Relaxed structures from a DFT study of a Ga vacancy near the interface of SiO2 on the polar faces of GaN

They can include metastable forms and reference structures, such as a clean host or a free molecule. Learned potentials proposed many of the starting structures, and made any amorphous part.

A periodic cell (Ga78H6N75O73Si33, charge +4, net moment 1 μB), relaxed in r2SCAN:
265
Lattice="11.4786 0 0 -0.4415 11.4701 0 0.483 -0.349 25.1699" pbc="T T T"
N 2.253 8.826 0.387
N 8.42 7.188 0.511
N 4.523 11.096 0.589
N 9.331 4.171 0.709
N 3.18 5.699 0.702
N 0.075 6.453 0.681
N 5.354 7.987 0.669
N 1.813 0.431 0.801
N 0.948 3.435 0.839
N 6.225 4.917 0.767
N 10.647 9.536 0.815
N 7.646 10.317 0.835
N 10.236 1.163 0.899
N 7.13 1.914 0.871
N 4.042 2.697 0.907
Ga 1.827 7.042 1.226
Ga 10.215 7.707 1.23
Ga 4 9.327 1.188
Ga 3.633 0.862 1.317
Ga 11.079 4.717 1.35
Ga 7.998 5.431 1.307
Ga 7.142 8.52 1.317
Ga 0.969 10.061 1.282
Ga 6.693 0.098 1.361
Ga 8.91 2.412 1.424
Ga 2.694 3.961 1.423
Ga 4.925 6.201 1.388
Ga 0.49 1.669 1.477
Ga 5.809 3.178 1.458
Ga 9.383 10.862 1.469
N 1.823 7.014 3.225
N 10.179 7.738 3.236
N 4.003 9.292 3.196
N 6.665 0.1 3.337
N 3.583 0.869 3.306
N 11.074 4.689 3.317
N 7.987 5.463 3.287
N 4.897 6.225 3.314
N 7.108 8.504 3.29
N 0.944 10.043 3.259
N 0.496 1.641 3.41
N 8.865 2.405 3.381
N 5.778 3.165 3.392
N 2.684 3.941 3.358
N 9.329 10.811 3.407
Ga 3.122 5.733 3.933
Ga 0.052 6.485 3.878
Ga 8.438 7.232 3.918
Ga 5.311 8.021 3.886
Ga 2.259 8.782 3.905
Ga 10.665 9.512 3.9
Ga 7.548 10.298 3.941
Ga 4.446 11.058 3.918
Ga 1.823 0.347 3.953
Ga 10.2 1.137 3.999
Ga 7.101 1.888 3.984
Ga 4 2.649 3.982
Ga 0.92 3.432 3.986
Ga 9.309 4.192 3.953
Ga 6.221 4.958 3.955
N 1.783 0.345 5.933
N 7.071 1.898 5.946
N 0.896 3.412 5.933
N 9.284 4.17 5.918
N 6.187 4.955 5.915
N 3.12 5.712 5.889
N 0.041 6.472 5.871
N 8.418 7.228 5.931
N 5.289 8.003 5.865
N 2.242 8.784 5.884
N 10.65 9.518 5.869
N 4.426 11.066 5.901
N 10.174 1.11 5.962
N 3.974 2.654 5.955
N 7.525 10.299 5.953
Ga 7.036 8.494 6.441
Ga 6.612 0.128 6.506
Ga 11.054 4.684 6.522
Ga 7.946 5.41 6.504
Ga 1.816 6.991 6.501
Ga 10.223 7.759 6.477
Ga 3.997 9.29 6.537
Ga 9.344 10.775 6.505
Ga 3.537 0.862 6.553
Ga 0.463 1.631 6.565
Ga 8.844 2.383 6.561
Ga 5.741 3.178 6.56
Ga 2.643 3.95 6.556
Ga 4.862 6.223 6.554
Ga 0.907 10.034 6.552
N 1.825 6.994 8.448
N 6.625 0.115 8.542
N 3.513 0.863 8.546
N 0.41 1.61 8.537
N 8.816 2.362 8.517
N 5.724 3.187 8.532
N 2.589 3.959 8.524
N 11.02 4.665 8.475
N 7.92 5.429 8.524
N 4.86 6.215 8.527
N 10.184 7.761 8.492
N 7.036 8.482 8.481
N 4.017 9.309 8.507
N 0.856 10.022 8.541
N 9.317 10.706 8.528
Ga 8.412 7.221 8.707
Ga 7.512 10.279 8.753
Ga 0.052 6.454 9.006
Ga 1.718 0.339 9.143
Ga 10.114 1.046 9.143
Ga 3.924 2.699 9.077
Ga 9.267 4.151 9.117
Ga 2.236 8.774 9.082
Ga 4.421 11.087 9.149
Ga 7.05 1.918 9.175
Ga 0.838 3.392 9.187
Ga 6.15 4.963 9.216
Ga 3.1 5.714 9.204
Ga 5.278 7.979 9.224
Ga 10.632 9.471 9.319
N 0.154 6.418 10.864
N 10.006 0.869 11.049
N 3.833 2.731 11.017
N 2.29 8.808 11.018
N 6.981 2.032 11.111
N 9.239 4.117 11.053
N 5.263 8.007 11.126
N 1.666 0.366 11.158
N 0.732 3.344 11.203
N 6.122 4.988 11.248
N 3.134 5.69 11.21
N 4.338 11.171 11.215
N 10.758 9.4 11.411
Ga 3.392 0.974 11.482
N 8.223 7.354 11.521
N 7.752 8.353 11.524
Ga 4.05 9.308 11.53
Ga 10.967 4.767 11.597
Ga 1.867 7.021 11.604
Ga 8.82 2.256 11.698
Ga 5.551 3.214 11.695
Ga 0.227 1.529 11.76
Ga 2.518 3.941 11.868
Ga 1.1 10.045 11.891
Ga 7.864 5.028 11.96
Ga 4.879 6.352 11.977
Ga 6.17 0.643 12.144
Ga 10.947 7.62 12.187
Ga 9.635 10.714 12.317
O 7.023 11.201 12.863
H 1.037 7.576 13.021
O 10.593 5.978 13.096
O 5.249 2.043 13.256
O 11.109 0.558 13.381
O 9.323 2.47 13.433
H 2.49 3.747 13.379
O 1.814 10.034 13.549
O 8.761 9.685 13.601
O 8.181 5.359 13.654
O 5.038 6.444 13.783
Si 7.619 10.659 14.281
Si 10.024 1.372 14.395
Si 9.594 5.669 14.369
O 3.258 8.102 14.697
Si 5.185 2.481 14.887
Si 2.563 9.562 14.9
O 8.926 0.358 14.992
O 6.254 3.698 14.983
O 3.787 10.624 15.043
O 3.001 5.547 15.138
Si 4.101 6.75 15.069
O 10.212 4.491 15.229
O 9.624 7.041 15.221
O 3.697 2.971 15.293
O 6.38 10.297 15.268
O 10.84 1.983 15.61
O 5.683 1.192 15.705
O 1.147 3.771 15.789
Si 2.71 4.147 15.893
Si 5.073 11.053 15.928
Si 11.084 3.485 16.148
O 7.527 5.918 16.077
O 1.585 9.537 16.169
Si 6.946 4.394 16.286
O 4.88 6.887 16.517
Si 8.617 7.081 16.497
O 8.228 8.642 16.719
O 8.074 3.38 16.828
O 10.561 9.913 16.855
O 2.963 4.346 17.439
O 5.769 4.574 17.378
Si 0.577 9.564 17.431
O 4.772 10.731 17.474
Si 9.101 9.742 17.562
O 10.525 3.551 17.673
O 8.193 11.068 17.776
Si 5.402 6.086 17.876
O 9.263 6.584 17.892
Si 8.978 3.328 18.192
O 0.597 8.127 18.2
O 1.07 10.726 18.455
O 6.747 6.615 18.657
O 8.765 1.927 18.95
Si 2.947 4.995 18.901
Si 5.107 -0.154 19.003
O 4.223 6.003 18.972
Si 8.168 0.434 19.114
O 4.109 1.137 19.088
Si 8.255 6.116 19.093
O 9.477 9.252 19.061
O 8.445 4.506 19.178
O 1.616 5.856 19.21
O 6.577 0.43 19.317
Si 1.073 7.345 19.549
O 3.123 3.697 19.826
Si 1.327 -0.082 19.927
O 1.693 1.493 19.934
Si 3.194 2.107 20.037
O 4.185 10.086 19.983
O 2.291 8.2 20.182
Si 9.583 10.164 20.407
O 10.863 11.139 20.433
O 8.317 11.16 20.437
O 8.674 6.77 20.498
O 11.324 7.159 20.617
Si 2.964 9.481 20.895
O 1.885 10.688 20.997
Si 9.898 7.438 21.321
O 3.834 2.063 21.521
O 9.671 9.027 21.542
O 5.432 0.045 22.312
O 3.241 9.002 22.452
Si 4.649 1.383 22.675
O 9.757 6.791 22.848
O 5.853 2.269 23.4
O 1.166 7.55 23.417
O 5.674 8.913 23.383
O 11.104 4.482 23.545
O 2.327 4.919 23.542
O 4.939 4.306 23.561
O 8.445 4.527 23.601
O 1.015 1.164 23.71
O 9.648 2.204 23.654
O 6.958 6.487 23.654
O 4.315 6.766 23.721
Si 2.238 8.687 23.709
O 7.719 -0.282 23.818
O 3.595 0.916 23.843
O 8.23 8.577 23.801
O 1.487 10.135 23.833
Ga 5.539 10.646 23.798
O 9.841 10.61 23.837
Ga 0.769 5.829 23.88
Si 8.563 7.007 23.922
Ga 6.689 4.446 23.99
Ga 10.752 0.864 24.083
Si 9.795 3.742 24.055
Si 3.757 5.279 24.086
Si 5.701 7.522 24.072
Si 2.185 0.215 24.205
Si 8.375 10.117 24.227
H 7.636 1.529 25.015
H 1.433 3.037 24.984
H 11.07 9.314 24.968
H 4.58 2.383 25.061

A periodic cell (Ga78H6N75O73Si33, charge +3), relaxed in r2SCAN:
265
Lattice="11.4786 0 0 -0.4415 11.4701 0 0.483 -0.349 25.1699" pbc="T T T"
N 2.24 8.827 0.405
N 8.396 7.177 0.494
N 4.518 11.087 0.6
N 9.307 4.157 0.698
N 6.18 4.848 0.735
N 3.147 5.705 0.696
N 0.049 6.459 0.689
N 5.346 7.971 0.676
N 1.819 0.442 0.807
N 0.932 3.441 0.835
N 10.641 9.536 0.811
N 7.644 10.311 0.838
N 10.239 1.164 0.905
N 7.119 1.893 0.894
N 4.028 2.694 0.953
Ga 7.939 5.406 1.234
Ga 1.81 7.041 1.219
Ga 10.183 7.706 1.215
Ga 3.999 9.313 1.175
Ga 3.637 0.856 1.323
Ga 11.05 4.716 1.326
Ga 4.918 6.164 1.337
Ga 7.127 8.508 1.298
Ga 0.964 10.07 1.266
Ga 6.685 0.08 1.36
Ga 8.898 2.403 1.409
Ga 2.682 3.97 1.41
Ga 0.493 1.673 1.472
Ga 5.797 3.152 1.498
Ga 9.379 10.862 1.46
N 1.807 7.012 3.228
N 10.163 7.737 3.233
N 3.992 9.285 3.199
N 6.657 0.089 3.348
N 3.575 0.86 3.324
N 11.057 4.685 3.307
N 7.966 5.454 3.26
N 4.885 6.212 3.293
N 7.097 8.498 3.286
N 0.932 10.043 3.256
N 0.489 1.64 3.412
N 8.854 2.397 3.379
N 5.767 3.15 3.429
N 2.669 3.939 3.36
N 9.321 10.808 3.406
Ga 1.813 0.342 3.947
Ga 9.289 4.191 3.927
Ga 6.208 4.955 3.938
Ga 3.113 5.731 3.916
Ga 0.037 6.48 3.86
Ga 8.421 7.217 3.892
Ga 5.298 8.006 3.861
Ga 2.248 8.779 3.892
Ga 10.655 9.507 3.886
Ga 7.541 10.287 3.929
Ga 4.437 11.047 3.915
Ga 10.191 1.135 3.987
Ga 7.096 1.874 3.985
Ga 3.982 2.644 3.981
Ga 0.905 3.434 3.975
N 1.773 0.341 5.936
N 0.885 3.409 5.931
N 9.273 4.166 5.908
N 6.176 4.952 5.911
N 3.111 5.709 5.884
N 0.031 6.467 5.865
N 8.408 7.22 5.926
N 5.278 7.996 5.856
N 2.232 8.781 5.882
N 10.642 9.515 5.865
N 4.418 11.061 5.907
N 10.166 1.106 5.96
N 7.066 1.891 5.953
N 3.961 2.65 5.962
N 7.519 10.292 5.956
Ga 7.026 8.486 6.422
Ga 6.604 0.121 6.498
Ga 3.528 0.857 6.547
Ga 5.733 3.174 6.547
Ga 2.632 3.949 6.545
Ga 11.042 4.681 6.507
Ga 7.936 5.404 6.488
Ga 4.853 6.218 6.541
Ga 1.807 6.987 6.488
Ga 10.213 7.755 6.46
Ga 3.989 9.281 6.527
Ga 0.898 10.029 6.543
Ga 9.337 10.772 6.493
Ga 0.454 1.629 6.556
Ga 8.838 2.38 6.551
N 1.818 6.993 8.442
N 6.62 0.111 8.541
N 3.505 0.86 8.549
N 0.403 1.607 8.536
N 8.812 2.36 8.514
N 5.718 3.184 8.529
N 2.581 3.958 8.52
N 11.013 4.663 8.468
N 7.913 5.425 8.517
N 4.853 6.212 8.522
N 10.177 7.759 8.485
N 7.028 8.477 8.473
N 4.011 9.304 8.505
N 0.849 10.018 8.54
N 9.311 10.703 8.525
Ga 8.405 7.217 8.684
Ga 7.506 10.273 8.735
Ga 0.045 6.453 8.994
Ga 1.709 0.334 9.136
Ga 10.107 1.042 9.136
Ga 3.918 2.699 9.067
Ga 9.26 4.149 9.106
Ga 2.229 8.772 9.077
Ga 4.417 11.083 9.138
Ga 7.045 1.914 9.166
Ga 0.831 3.391 9.175
Ga 6.145 4.961 9.205
Ga 3.094 5.712 9.192
Ga 5.274 7.974 9.215
Ga 10.624 9.467 9.31
N 0.15 6.419 10.855
N 10.001 0.868 11.047
N 3.829 2.732 11.013
N 9.236 4.119 11.044
N 2.288 8.81 11.019
N 6.979 2.03 11.107
N 5.262 8.005 11.12
N 1.661 0.362 11.157
N 0.729 3.343 11.198
N 6.119 4.989 11.244
N 3.131 5.69 11.202
N 4.335 11.172 11.211
N 10.757 9.4 11.415
Ga 3.387 0.973 11.463
N 8.221 7.356 11.524
N 7.748 8.354 11.523
Ga 4.052 9.308 11.518
Ga 10.965 4.767 11.585
Ga 1.865 7.021 11.594
Ga 8.818 2.26 11.688
Ga 5.549 3.216 11.686
Ga 0.224 1.529 11.751
Ga 2.515 3.942 11.861
Ga 1.101 10.045 11.9
Ga 7.862 5.03 11.952
Ga 4.872 6.351 11.971
Ga 6.163 0.646 12.141
Ga 10.947 7.618 12.18
Ga 9.636 10.716 12.317
O 6.998 11.19 12.873
H 1.037 7.571 13.015
O 10.597 5.973 13.089
O 5.255 2.056 13.254
O 11.109 0.565 13.379
O 9.332 2.485 13.421
H 2.487 3.768 13.376
O 8.186 5.359 13.647
O 8.761 9.701 13.609
O 1.798 10.035 13.567
O 5.02 6.439 13.78
Si 7.616 10.671 14.289
Si 10.026 1.386 14.387
Si 9.598 5.672 14.362
O 3.255 8.109 14.701
Si 5.193 2.494 14.883
Si 2.572 9.574 14.91
O 8.919 0.383 14.983
O 6.265 3.709 14.976
O 3.805 10.63 15.033
Si 4.098 6.758 15.075
O 10.22 4.502 15.231
O 3 5.556 15.172
O 9.632 7.051 15.204
O 3.705 2.984 15.289
O 6.392 10.307 15.293
O 10.843 1.994 15.602
O 5.691 1.204 15.699
O 1.154 3.775 15.8
Si 2.719 4.147 15.915
Si 5.077 11.067 15.938
O 7.54 5.934 16.064
Si 11.089 3.493 16.151
O 1.627 9.565 16.204
Si 6.957 4.411 16.278
O 4.891 6.905 16.512
Si 8.635 7.095 16.489
O 8.273 8.66 16.722
O 8.081 3.396 16.825
O 10.607 9.939 16.865
O 5.776 4.59 17.364
O 2.976 4.311 17.463
Si 0.618 9.599 17.468
O 4.767 10.758 17.481
Si 9.148 9.758 17.571
O 10.528 3.554 17.674
O 8.238 11.083 17.779
Si 5.408 6.099 17.872
O 9.278 6.582 17.877
Si 8.979 3.338 18.195
O 0.624 8.156 18.227
O 1.103 10.775 18.481
O 6.759 6.63 18.638
Si 2.963 4.98 18.922
Si 5.129 -0.167 19.034
O 8.762 1.939 18.951
O 4.229 6.006 18.962
Si 8.2 0.431 19.125
Si 8.265 6.131 19.083
O 9.53 9.274 19.067
O 4.157 1.136 19.156
O 8.448 4.52 19.174
O 1.625 5.846 19.197
O 6.614 0.389 19.327
Si 1.094 7.337 19.563
O 3.158 3.703 19.863
Si 1.389 -0.067 19.981
O 4.208 10.041 19.964
O 1.795 1.495 20.081
Si 3.302 2.123 20.154
O 2.327 8.168 20.185
Si 9.639 10.178 20.422
O 8.369 11.171 20.443
O 8.684 6.808 20.47
O 10.909 11.165 20.455
O 11.337 7.138 20.622
Si 3.006 9.447 20.912
O 1.917 10.637 21.019
Si 9.908 7.434 21.328
O 9.727 9.03 21.544
O 4.056 2.165 21.576
O 5.303 -0.015 22.332
O 3.264 8.934 22.448
Si 4.818 1.444 22.778
O 9.713 6.762 22.829
O 5.71 8.923 23.414
O 4.866 4.411 23.502
O 11.026 4.533 23.548
O 2.271 5.005 23.533
O 1.107 7.615 23.454
O 6.027 2.188 23.578
O 9.683 2.194 23.626
O 8.322 4.423 23.628
O 6.946 6.53 23.624
O 1.046 1.171 23.711
Si 2.261 8.685 23.717
O 7.732 -0.274 23.816
O 4.239 6.863 23.774
O 8.293 8.601 23.789
O 1.597 10.178 23.827
O 9.86 10.624 23.85
Ga 5.55 10.658 23.774
O 3.629 1.046 23.89
Ga 6.561 3.965 23.934
Ga 0.71 5.873 23.879
Si 8.507 7.013 23.897
Si 9.735 3.737 24.033
Ga 10.787 0.872 24.084
Si 3.722 5.34 24.058
Si 5.698 7.51 24.061
Si 2.255 0.264 24.201
Si 8.387 10.13 24.226
H 7.567 1.512 25.036
H 1.425 3.037 24.979
H 11.06 9.312 24.963
H 4.583 2.37 25.106

A periodic cell (Ga78H6N75O73Si33, charge +1), relaxed in r2SCAN:
265
Lattice="11.4786 0 0 -0.4415 11.4701 0 0.483 -0.349 25.1699" pbc="T T T"
N 2.244 8.817 0.405
N 8.4 7.169 0.491
N 4.523 11.077 0.602
N 9.312 4.145 0.692
N 6.185 4.834 0.734
N 3.152 5.691 0.696
N 0.053 6.447 0.688
N 5.348 7.96 0.674
N 1.824 0.432 0.812
N 0.935 3.43 0.839
N 10.646 9.529 0.802
N 7.647 10.307 0.828
N 10.242 1.157 0.903
N 7.125 1.884 0.896
N 4.036 2.681 0.962
Ga 7.945 5.395 1.248
Ga 1.813 7.028 1.233
Ga 10.189 7.7 1.227
Ga 4.004 9.304 1.193
Ga 3.643 0.843 1.348
Ga 11.052 4.706 1.342
Ga 4.925 6.151 1.35
Ga 7.13 8.502 1.306
Ga 0.966 10.058 1.283
Ga 6.689 0.073 1.377
Ga 8.901 2.395 1.432
Ga 2.687 3.956 1.423
Ga 0.494 1.662 1.488
Ga 5.806 3.141 1.519
Ga 9.383 10.851 1.468
N 7.969 5.441 3.247
N 1.809 6.998 3.226
N 10.167 7.729 3.22
N 3.998 9.276 3.197
N 6.659 0.077 3.341
N 3.584 0.844 3.333
N 11.055 4.674 3.31
N 4.891 6.195 3.293
N 7.098 8.486 3.265
N 0.934 10.031 3.258
N 0.49 1.627 3.416
N 8.856 2.387 3.391
N 5.775 3.137 3.441
N 2.671 3.924 3.363
N 9.325 10.798 3.395
Ga 3.117 5.718 3.929
Ga 0.032 6.474 3.881
Ga 8.423 7.208 3.9
Ga 5.306 7.994 3.877
Ga 2.254 8.768 3.902
Ga 10.651 9.495 3.911
Ga 7.544 10.271 3.943
Ga 4.452 11.033 3.948
Ga 1.817 0.331 3.964
Ga 10.191 1.117 4.013
Ga 7.098 1.85 4.019
Ga 3.987 2.631 4.001
Ga 0.903 3.423 3.991
Ga 9.284 4.185 3.954
Ga 6.221 4.945 3.964
N 5.281 7.982 5.842
N 1.783 0.333 5.935
N 0.88 3.397 5.933
N 9.263 4.17 5.92
N 6.193 4.94 5.924
N 3.109 5.694 5.881
N 0.021 6.461 5.864
N 8.408 7.212 5.87
N 2.238 8.769 5.869
N 10.638 9.504 5.869
N 7.524 10.27 5.907
N 4.442 11.045 5.928
N 10.163 1.091 5.968
N 7.066 1.853 5.976
N 3.966 2.637 5.967
Ga 11.037 4.675 6.523
Ga 7.947 5.444 6.547
Ga 4.858 6.209 6.546
Ga 1.801 6.979 6.489
Ga 10.176 7.742 6.499
Ga 7.044 8.474 6.456
Ga 3.996 9.26 6.545
Ga 0.901 10.014 6.543
Ga 9.304 10.746 6.535
Ga 6.651 0.061 6.576
Ga 3.543 0.837 6.565
Ga 0.453 1.611 6.571
Ga 8.837 2.378 6.566
Ga 5.744 3.157 6.562
Ga 2.629 3.935 6.558
N 1.813 6.98 8.424
N 6.994 8.444 8.378
N 0.405 1.592 8.541
N 8.807 2.369 8.518
N 5.72 3.161 8.532
N 2.571 3.936 8.517
N 11.008 4.655 8.478
N 7.917 5.449 8.546
N 4.842 6.184 8.509
N 10.158 7.755 8.469
N 3.998 9.281 8.513
N 0.889 10.014 8.515
N 9.294 10.691 8.505
N 6.669 0.042 8.595
N 3.521 0.843 8.554
Ga 0.038 6.465 8.98
Ga 8.355 7.261 8.99
Ga 10.09 1.022 9.117
Ga 3.914 2.685 9.07
Ga 9.246 4.161 9.122
Ga 2.225 8.74 9.118
Ga 7.525 10.14 9.078
Ga 4.438 11.056 9.147
Ga 1.719 0.321 9.151
Ga 7.046 1.873 9.164
Ga 0.819 3.379 9.195
Ga 6.148 4.949 9.198
Ga 3.081 5.704 9.197
Ga 5.294 7.953 9.197
Ga 10.659 9.493 9.252
N 0.094 6.476 10.846
N 8.54 8.121 10.835
N 8.226 9.314 10.86
N 9.96 0.874 11.017
N 3.815 2.708 11.013
N 2.276 8.762 11.048
N 6.964 2.019 11.101
N 9.222 4.148 11.075
N 3.094 5.679 11.143
N 5.299 7.986 11.103
N 1.665 0.348 11.164
N 0.7 3.342 11.218
N 6.093 4.973 11.245
N 4.339 11.139 11.225
N 10.838 9.478 11.348
Ga 3.388 0.945 11.464
Ga 4.047 9.251 11.492
Ga 10.965 4.814 11.594
Ga 8.803 2.256 11.681
Ga 5.53 3.194 11.669
Ga 0.19 1.476 11.759
Ga 2.506 3.953 11.838
Ga 1.796 6.98 11.758
Ga 10.383 7.662 11.772
Ga 4.826 6.35 11.931
Ga 1.094 10.006 11.922
Ga 7.815 5.011 11.975
Ga 6.177 0.615 12.127
Ga 9.411 10.585 12.121
O 7.056 11.241 12.89
O 10.527 6.15 13.022
O 11.057 0.575 13.346
O 5.252 2.041 13.258
H 1.549 7.039 13.274
O 9.206 2.453 13.441
H 2.521 3.807 13.36
O 8.138 5.534 13.618
O 8.756 9.662 13.648
O 1.812 10.005 13.587
O 4.956 6.434 13.758
Si 9.993 1.361 14.349
Si 9.586 5.791 14.305
Si 7.643 10.653 14.302
O 3.33 8.172 14.836
Si 5.189 2.504 14.867
Si 2.579 9.603 14.938
O 8.937 0.35 15.034
O 6.256 3.732 14.955
O 10.21 4.557 15.107
Si 4.114 6.777 15.092
O 3.771 10.71 15.075
O 3.704 3.003 15.289
O 3.012 5.592 15.275
O 9.633 7.092 15.258
O 6.372 10.326 15.279
O 10.805 2.039 15.546
O 5.7 1.244 15.728
O 1.133 3.816 15.734
Si 2.701 4.15 15.914
Si 5.081 11.103 15.939
Si 11.056 3.543 16.049
O 7.542 5.926 16.095
O 1.613 9.602 16.226
Si 6.948 4.405 16.265
O 4.956 6.899 16.515
Si 8.622 7.099 16.515
O 8.067 3.381 16.805
O 8.23 8.655 16.772
O 10.581 9.938 16.882
O 5.771 4.561 17.365
O 2.898 4.22 17.488
Si 0.598 9.609 17.472
O 4.801 10.783 17.493
O 10.514 3.617 17.59
Si 9.123 9.76 17.584
O 8.208 11.079 17.797
Si 5.413 6.075 17.867
O 9.27 6.594 17.906
Si 8.992 3.344 18.151
O 0.613 8.164 18.234
O 1.069 10.782 18.5
O 6.745 6.59 18.68
O 8.803 1.944 18.923
Si 2.935 4.955 18.912
O 4.202 5.979 18.923
Si 5.14 -0.148 19.038
Si 8.202 0.452 19.13
Si 8.262 6.113 19.098
O 9.518 9.289 19.085
O 4.149 1.143 19.16
O 8.461 4.503 19.162
O 1.613 5.846 19.202
O 6.615 0.433 19.355
Si 1.093 7.343 19.562
O 3.149 3.709 19.897
Si 1.381 -0.067 20.001
O 4.216 10.055 19.967
O 1.792 1.495 20.103
Si 3.299 2.125 20.167
O 2.334 8.172 20.174
Si 9.63 10.187 20.439
O 8.813 -0.273 20.453
O 8.686 6.784 20.488
O 10.909 11.164 20.498
O 11.337 7.152 20.628
Si 3.015 9.447 20.912
O 1.923 10.635 21.022
Si 9.906 7.432 21.337
O 9.707 9.027 21.549
O 4.067 2.154 21.579
O 5.296 -0.032 22.349
O 3.266 8.92 22.442
Si 4.82 1.431 22.788
O 9.718 6.762 22.837
O 5.708 8.911 23.412
O 4.87 4.4 23.501
O 11.024 4.534 23.538
O 2.277 4.996 23.529
O 1.119 7.605 23.45
O 6.034 2.177 23.575
O 9.702 2.19 23.607
O 8.323 4.402 23.617
O 6.952 6.525 23.624
O 1.051 1.154 23.708
Si 2.271 8.675 23.725
O 7.733 -0.285 23.798
O 4.245 6.85 23.77
O 8.295 8.598 23.784
O 1.615 10.171 23.822
Ga 5.55 10.646 23.795
O 9.858 10.623 23.836
O 3.626 1.05 23.893
Ga 0.716 5.863 23.893
Si 8.511 7.012 23.907
Si 9.739 3.729 24.033
Ga 6.564 3.952 23.951
Ga 10.791 0.867 24.096
Si 3.727 5.327 24.065
Si 5.701 7.5 24.067
Si 2.26 0.256 24.213
Si 8.389 10.127 24.227
H 7.575 1.506 25.039
H 1.428 3.026 24.985
H 11.069 9.304 24.955
H 4.591 2.353 25.116
